Calculated properties

Formula & Symmetry & System & Functional & Result \\
\hline
Ti₂TaNbO₈ & Pm & +1.6% biaxial strain in the (100) plane & PBEsol & strain-induced change in total energy 4.215 meV per atom; average in-plane stress (σxx + σyy)/2 (tensile > 0) 3.963 GPa \\
2H-copper indium oxide & - & +3% uniaxial strain along [0001], other dimensions held & PET-OMAD-S (machine-learned potential) & strain-induced change in total energy 12.07 meV per atom; stress along the uniaxial loading direction (positive for tension) 9.141 GPa \\
Hf₂Zr₃N₅ & R-3m & +1% uniaxial strain along [010], other dimensions held & PET-OMAD-S (machine-learned potential) & strain-induced change in total energy 1.544 meV per atom; stress along the uniaxial loading direction (positive for tension) 4.190 GPa \\
Mg₃Y₂As₄ & P-43m & +0.75% biaxial strain in the (001) plane & MACE-MPA-0 (machine-learned potential) & strain-induced change in total energy 0.816 meV per atom; average in-plane stress (σxx + σyy)/2 (tensile > 0) 0.589 GPa \\
GeSi5 & C2/m & +1% uniaxial strain along [010] & PET-OMAD-S (machine-learned potential) & strain-induced change in total energy 0.741 meV per atom; stress along the uniaxial loading direction (positive for tension) 1.200 GPa \\
GeSi₂O₆ & C222 & -1.6% biaxial strain in the (001) plane & rigid-ion Morse (force field) & strain-induced change in total energy 3.161 meV per atom; average in-plane stress (σxx + σyy)/2 (tensile > 0) -2.137 GPa \\
magnesium metavanadate & C2/m & +0.8% uniaxial strain along [100] & PET-MAD-S 1.6 (machine-learned potential) & strain-induced change in total energy 0.149 meV per atom; stress along the uniaxial loading direction (positive for tension) 0.414 GPa \\
BiSbSe₃ & - & freestanding sheet, +0.75% biaxial strain in its plane & PET-OMAD-S+D3(BJ) (machine-learned potential) & strain-induced change in total energy 0.670 meV per atom; mean in-plane 2D stress (positive = tensile) 0.507 N/m \\
L11 PdPt & - & +3% shear strain between [11-20] and [0001] & EAM (force field) & strain-induced change in total energy 2.304 meV per atom; stress in shear 1.655 GPa \\
MoSeTe & R3m & +2.4% biaxial strain in the (0001) plane & PBE+D3(BJ) & strain-induced change in total energy 13.07 meV per atom; average in-plane stress (σxx + σyy)/2 (tensile > 0) 4.040 GPa \\
MgZn₅O₆ & P31m & -1% biaxial strain in the (10-10) plane & PET-OMAD-S (machine-learned potential) & strain-induced change in total energy 1.301 meV per atom; average in-plane stress (σxx + σyy)/2 (tensile > 0) -1.710 GPa \\
gold(I) bromide & - & freestanding sheet, +6% uniaxial strain in its plane, at right angles to a shortest lattice vector & PBEsol & strain-induced change in total energy 3.955 meV per atom; uniaxial stress as force per unit width (positive for tension) 0.522 N/m \\
WMoS₂Se₂ & - & freestanding sheet, +0.8% biaxial strain in its plane & PBE & strain-induced change in total energy 1.829 meV per atom; mean in-plane 2D stress (positive = tensile) 1.178 N/m \\
corundum-type In2O3 & R-3c & +1.5% uniaxial strain along [11-20] & PBEsol & strain-induced change in total energy 1.578 meV per atom; stress along the uniaxial loading direction (positive for tension) 2.787 GPa \\
germanium diselenide & - & freestanding sheet, +1.6% biaxial strain in its plane & PBE & strain-induced change in total energy 3.412 meV per atom; mean in-plane 2D stress (positive = tensile) 1.237 N/m \\
BaFe2S3 & Cmcm & +1.5% shear strain between [100] and [001] & CHGNet 0.3.0 (machine-learned potential) & strain-induced change in total energy 0.158 meV per atom; stress in shear 0.165 GPa \\